At the HSE06 at r2SCAN's lattice level, a substitutional Hf impurity at the Y site paired with a substitutional Si impurity at the Y site in cubic yttrium oxide (space group Ia-3, cubic) (charge state -1, C1 symmetry) shows an average Si–O bond length over 2 bonds to the defect Si of 1.712 Å.